First-principles data

Al₅InNP₃As₂ (space group Pm) by r²SCAN -> mean distance from the In site to its first shell of neighbours 2.234 Å